Computed values

GGA-PBEsol gives La2Cu3Al (space group P63/mmc) an elastic tensor component C33 of 156.6 GPa, an elastic tensor component C44 of 38.02 GPa, a Hill-averaged Poisson ratio of 0.282, an aggregate compressional wave velocity VP of 4.207 km/s, a transverse sound velocity vt of the polycrystalline aggregate of 2.318 km/s and a Debye characteristic temperature from elastic data of 290.2 K.

r²SCAN gives ordered Mg₀.₂Hg₀.₈Te (space group No. 8) a computed highest occupied to lowest unoccupied eigenvalue gap of 0.134 eV.

r²SCAN gives a Mn substitutional on Cu (Mn(Cu)) (5-fold site) in As₄Cu₃MgSr₂ (space group No. 21) (on 1 of 9 sublattice sites) (remark: doubtful) a spin polarization near EF of -7.20 %.

r²SCAN gives a P substitutional on Se (P(Se)) (site 2 of 6) in As₃BiSe₆ (space group No. 11) (on 1 of 24 sublattice sites) a substitution energy E_sub of 1.4 eV.

PBEsol+DMFT predicts that the (110) surface of Co2Pt (space group I4/mmm) (5.6 Å film) has a max. long-lived d moment (PM state) of 1.395 μB, a max. d-shell μ_inst of 1.830 μB and a QP mass enhancement of 3.292.

LDA gives neutral antisite Cd on the Ni sublattice (Cd(Ni)) in CdF₆Ni (space group No. 148) (periodic cell with 32 atoms) (remark: doubtful: the cell isn't fully relaxed) a total magnetic moment per cell of 1.956 μB and a largest local magnetic moment (spin contribution) of 0.261 μB.

GGA-PBEsol predicts that a slab cut parallel to the (311) plane of NiSi₂ (thickness of about 15 Å, with substitution of the outermost Si by Ge) has an average DOS within approximately ±0.2 eV of the Fermi level of 0.199 states/eV per atom.

r²SCAN gives the (110) surface of CsInBr3 (space group Fm-3m) (8.0 Å film) a surface formation energy of 0.1 J m-2.

r²SCAN predicts that the (100) surface of RhAsP (space group P21/c) (10.9 Å film) has a computed band gap of 0.1 eV.

HSE gives AlAs₄GaMgSn (space group No. 82) a computed band gap of 1.6 eV.

GGA-PBEsol predicts that W substituting for Ti in Sn2TiO4 (space group P42/mbc) (1 in 4) (remark: doubtful) has a total magnetic moment per cell of 0.103 μB and a largest local magnetic moment (spin contribution) of 0.045 μB.

SG4 gives BrC₃Cl₅Y₆ (space group No. 8) (remark: doubtful: it includes the strain energy of another functional's geometry) a formation energy of -1.5 eV atom⁻¹.

TM predicts that TlTaSe3 (space group Pnma) has a computed lowest direct bandgap of 0.517 eV.

GGA-PBEsol gives the (100) surface of AgCo₂Cu (space group No. 139) (3.6-Å-thick slab) a total magnetic moment per atom of 0.9 μB/atom.

GGA-PBEsol predicts that the (101) surface of CaCu₄Ni₂ (space group No. 139) (11.3-Å-thick slab) has an average DOS within approximately ±0.2 eV of the Fermi level of 0.545 states/eV per atom.

r²SCAN gives As substituting for Te (6-fold site) in Rb2SnTe5 (space group Fmmm) (1 in 20) (remark: doubtful: the k-mesh, or the interpolation on it, may be too coarse) a unit cell dimension a of 12.39 Å and a cell parameter along the b axis of 12.64 Å.

r²SCAN predicts that the neutral Ga vacancy (V(Ga)) in Ga₄MnRh₂ (space group No. 123) (28-atom supercell, referenced to the pure elements) has a formation energy E_f of 1.6 eV.

GGA-PBEsol predicts that Ba2Ga2O5 (space group C2/m) has a computed band gap of 2.8 eV.

GGA-PBEsol predicts that a slab cut parallel to the (100) plane of AlInO₃ (≈10-Å-thick layer, indices in the ordered crystal's lattice basis) has an electron affinity (EA) of 5.0 eV.

HSE gives a Tl substitutional on Al (Tl(Al)) in AlC₂MgV₄ (space group No. 187) (on 1 of 4 sublattice sites) an average DOS within approximately ±0.4 eV of the Fermi level of 0.421 states/eV per atom.

LDA gives a neutral S vacancy (site 2 of 2) in La4GeAsS2 (space group P2/m) (32-atom cell, from the pure elements) (remark: doubtful: it includes the strain energy of another functional's geometry) a formation energy E_f of 5.0 eV.

HSE predicts that a Cu substitutional on Mg (Cu(Mg)) in ordered Mg₀.₅Hg₀.₅O (space group No. 166) (on 1 of 13 sublattice sites) (remark: doubtful) has a computed largest gap near EF of 2.293 eV.

vdW-DF-C09 gives Au₂V₃ (space group No. 139) an average DOS within approximately ±0.4 eV of the Fermi level of 0.799 states/eV per atom.

HSE predicts that AsBr₂IZn₃ (space group No. 6) has a computed largest gap near EF of 2.369 eV and a computed highest occupied to lowest unoccupied eigenvalue gap of 2.369 eV.